Simulation summary

Formula, Symmetry, System, Method, Remark, Result
ScInYGaN4, P2/m, -0.8% uniaxial strain along [100], PET-MAD-S 1.6 (machine-learned potential), -, average volume per atom 12.1 Å3/atom
3R-molybdenum(IV) sulfide, "R3m, #160", shear strain of +2.25% between the [0001] and [112̄0] directions, SevenNet-l3i5+D3(BJ) (machine-learned potential), -, strain-induced change in total energy 0.359 meV atom⁻¹; σ_shear 0.291 GPa
CeRuPO, "P4/nmm, #129", -, DFT-LDA, "doubtful: the average over energy may be far from the value at the Fermi level itself, and can even change the other way", electronic DOS in a window of about ±0.2 eV centered on the Fermi energy 1.131 states/eV per atom; spin polarization near the Fermi level 49.85 %
CsInCl₄, "P4₂/nmc, #137", at 8 GPa, DFT (PBEsol), doubtful, harmonic mean of the directional hole effective masses 1.032 m0
TiSnSe₄, -, isolated sheet, DFT (PBE), doubtful, electronic DOS in a window of about ±0.2 eV centered on the Fermi energy 0.210 states/eV per atom
GaAl₂B₂As₅, "Imm2, #44", -, DFT-LDA, -, heat of formation -0.11 eV/atom
ZrGeO₄ (zirconium orthogermanate), "P4/nbm, #125", -, DFT-LDA, -, calculated minimum vertical band gap 3.544 eV
Sb, Pm-3m, started as Pm-3m, DFT-LDA, doubtful, electronic DOS in a window of about ±0.4 eV centered on the Fermi energy 0.473 states/eV per atom